Computed values

B3LYP-D4/C-PCM run on first intermediate in the aqueous cleavage of the Si-N bond of Si(OH)3-N(SiH3)2 (a cluster model of silicon nitride) by HO2⁻ (keeping its O-O bond), 3 further explicit waters, etchant at 1 mol/L, associative path; at this point: adduct finished: r(Si–N_leaving) = 1.763 Å
B3LYP-D4/C-PCM run on transition state 1 in the aqueous-phase Si–N scission of the SiBN model cluster Si(NH2)3-NHBH2 by H3PO4, 3 further explicit waters, etchant at 1 mol/L, associative path; at this point: Si-O forms and H transfer finished: r(Si–N_leaving) = 1.728 Å, imaginary-mode frequency ν_i (magnitude) = 93 cm^-1, forming Si–O bond distance = 2.503 Å, ∠(forming bond, bond to LG) = 78 degrees
B3LYP-D4/C-PCM run on the second transition state in the aqueous cleavage of the Si-N bond of Si(NH2)2F-NHSiH3 (a cluster model of silicon nitride) by H3PO4, 2 further explicit waters, etchant at 1 mol/L, associative path; at this point: 2 H transfers finished: r(Si–N_leaving) = 1.716 Å, imaginary-mode frequency ν_i (magnitude) = 932 cm^-1
B3LYP-D4/C-PCM run on the fifth transition state in the aqueous cleavage of the Si-N bond of Si(NH2)2F-NHSiH3 (a cluster model of silicon nitride) by H3PO4, 6 further explicit waters, etchant at 1 mol/L, associative path; at this point: H transfer finished: r(Si–N_leaving) = 1.945 Å, imaginary-mode frequency ν_i (magnitude) = 546 cm^-1
B3LYP-D4/C-PCM run on fifth transition state in the aqueous cleavage of the Si-N bond of SiH(NH2)2-NHSiH3 (a cluster model of hydrogen-rich nitride or polysilazane) by water (helped by H3PO4), 3 further explicit waters, etchant at 1 mol/L, associative path; at this point: Si-O breaks finished: r(Si–N_leaving) = 1.765 Å, imaginary-mode frequency ν_i (magnitude) = 60 cm^-1
B3LYP-D4/C-PCM run on fourth transition state in the aqueous cleavage of the Si-N bond of Si(NH2)3-NHSiF3 (a cluster model of silicon nitride) by HF, 3 further explicit waters, etchant at 1 mol/L, associative path; at this point: Si-N breaks finished: r(Si–N_leaving) = 3.008 Å, imaginary-mode frequency ν_i (magnitude) = 52 cm^-1
B3LYP-D4/C-PCM run on third intermediate in the aqueous cleavage of the Si-N bond of Si(NH2)3-NHSi(NH2)3 (a cluster model of silicon nitride) by HF, 3 further explicit waters, etchant at 1 mol/L, associative path; at this point: adduct finished: r(Si–N_leaving) = 2.106 Å, new Si–F bond length = 1.712 Å, angle between the newly formed bond and the leaving-group bond = 178 degrees
B3LYP-D4/C-PCM run on the first intermediate in the aqueous cleavage of the Si-N bond of Si(OSiH3)(NH2)2-NHSiH3 (a cluster model of silicon oxynitride) by water (helped by H3PO4), 3 further explicit waters, etchant at 1 mol/L, associative path; at this point: adduct finished: r(Si–N_leaving) = 1.727 Å
B3LYP-D4/C-PCM run on second transition state in the aqueous cleavage of the Si-N bond of Si(NH2)3-NHSiF3 (a cluster model of silicon nitride) by HF with H3O⁺, 3 further explicit waters, etchant at 1 mol/L, its parts already together, associative path; at this point: 2 H transfers finished: r(Si–N_leaving) = 1.739 Å, imaginary-mode frequency ν_i (magnitude) = 406 cm^-1
B3LYP-D4/C-PCM run on second reaction intermediate of Si–N bond cleavage by H2O, assisted by NH3, in the Si(NH2)3-N(SiH3)2 cluster model of silicon nitride in water, 3 further explicit waters, etchant at 1 mol/L, associative path; at this point: adduct finished: r(Si–N_leaving) = 1.777 Å, new Si–O bond length = 1.748 Å, angle between the newly formed bond and the leaving-group bond = 99 degrees
ωB97X-D3(BJ) run on gas-phase reaction HfCpCl3 + cyclo[NHSiH2NHSiH2] → Hf(NHSiH2NHSiH2Cl)CpCl2, second reactant: a molecular model of a silazane ring of two Si; surface modeled: silicon nitride (remark: a structure keeps a stray imaginary mode) finished: Si–N bond length (reacting bond, second reactant) = 1.73 Å, BO_Mayer(Si–N) of the reacting bond in reactant 2 = 1.05, second reactant's Hirshfeld charge on the reaction-site silicon atom = 0.42 e
B3LYP-D4/C-PCM run on fourth intermediate in the aqueous cleavage of the Si-N bond of Si(NH2)2-NH in the ring Si(NH2)2NH(SiH2NH)2 (a cluster model of silicon nitride) by water (helped by H3PO4), 3 further explicit waters, etchant at 1 mol/L, associative path; at this point: adduct finished: r(Si–N_leaving) = 1.963 Å, new Si–O bond length = 1.667 Å, angle between the newly formed bond and the leaving-group bond = 93 degrees